DFT results

formula	space group	functional	remark	enthalpy of formation [eV per atom]
BaB2SnO6	R-3	DFT-PBEsol	-	-2.46
BePb2Sn3Te6	C2/m	BEEF-vdW	doubtful: it includes the strain energy of another functional's geometry	-0.21
AgIn₅S₄Se₄	P4̄2m	PET-OMat-S (machine-learned potential)	-	-0.51
Ca2AlTaO6	Fm-3m	DFT-HSE06	-	-3.17